Simulation summary

crystal & symmetry & system & theory & remark & specific surface energy [J/m^2] & observed \\
\hline
(111)-oriented ZrO$_{2}$ surface & Pca2$_{1}$, #29 & - & r²SCAN+rVV10 & - & 1.57 & ZrO2 (monoclinic, P21/c): mean surface energy = 2.9 J/m² (surface enthalpy, hydrated surface, averaged over facets, calorimetry on nanoparticles) \\
KVMoO6 & Pnma & (101) surface & DFT-r2SCAN & - & 0.23 & - \\
(012)-oriented Sr$_{4}$GaSb surface & Pmn2$_{1}$, #31 & - & r²SCAN+rVV10 & - & 0.64 & - \\
(001)-oriented LiHgAsO$_{4}$ surface & Cmcm, #63 & - & DFT-r2SCAN & - & 0.35 & - \\
(111)-oriented ZrNi$_{4}$Pd surface & F$\bar{4}$3m, #216 & - & DFT-r2SCAN & - & 2.28 & - \\
Pb4TiO10 & P-1 & (012) surface & DFT-r2SCAN & - & 0.93 & - \\
(010)-oriented BaCuSiTe$_{3}$ surface & Pc, #7 & - & DFT-r2SCAN & - & 0.25 & - \\
(100)-oriented VNi$_{4}$Ge surface & C2/m, #12 & - & DFT-r2SCAN & - & 1.90 & - \\
(01$\bar{1}$5)-oriented beta-MoB$_{2}$ surface & R$\bar{3}$m, #166 & - & r²SCAN+rVV10 & - & 3.25 & - \\
(101)-oriented AgCd$_{2}$AlS$_{4}$ surface & I$\bar{4}$2m, #121 & - & DFT-r2SCAN & may be polar & 0.69 & - \\
(101)-oriented V$_{2}$Cr$_{2}$C$_{3}$ surface & C2/m, #12 & spin-unpolarized & DFT-PBEsol & - & 2.44 & - \\
TiFe2Co5 & Pbam & (031) surface & DFT-r2SCAN & - & 2.51 & - \\
Cd5ZnO6 & P31m & (11-20) surface & DFT-r2SCAN & - & 0.92 & - \\
(123)-oriented ordered BeSn$_{0.5}$Ge$_{0.5}$P$_{2}$ surface & I$\bar{4}$, #82 & - & DFT-r2SCAN & may be polar & 1.12 & - \\
(001)-oriented TlPrTe$_{4}$ surface & P4/nbm, #125 & - & DFT-r2SCAN & - & 0.15 & - \\
(103)-oriented PrZnSbO surface & P4/nmm, #129 & - & DFT-r2SCAN & may be polar & 0.75 & - \\
(21$\bar{3}$0)-oriented Ir$_{7}$Sn$_{4}$B$_{3}$ surface & P6$_{3}$/m, #176 & - & DFT-r2SCAN & - & 1.64 & - \\
(010)-oriented GaAl$_{2}$P$_{3}$ surface & Cc, #9 & - & DFT-r2SCAN & - & 0.96 & - \\
(110)-oriented PdIn$_{3}$ surface & Cmcm, #63 & - & DFT-r2SCAN & - & 0.63 & - \\
V2CrRe & Fm-3m & (110) surface & DFT-r2SCAN & - & 3.11 & - \\
(21$\bar{3}$2)-oriented LaPt$_{3}$Ga$_{2}$ surface & P6/mmm, #191 & - & DFT-r2SCAN & - & 1.26 & - \\
(103)-oriented Ti$_{3}$CO$_{2}$ surface & Fddd, #70 & - & DFT-r2SCAN & - & 1.47 & - \\
(13$\bar{1}$)-oriented Sr$_{8}$Hf$_{7}$WN$_{16}$ surface & C2/m, #12 & - & DFT-r2SCAN & - & 0.99 & - \\
(114)-oriented Co$_{5}$SiB$_{2}$ surface & I4/mcm, #140 & - & DFT-r2SCAN & - & 2.44 & - \\